Simulation summary

formula  symmetry  functional  distance to the convex hull [meV/atom]  atomisation energy per atom [eV atom⁻¹]  calculated density [g/cm³]
CsLiRuF6  P312  r2SCAN meta-GGA  32  4.10  3.71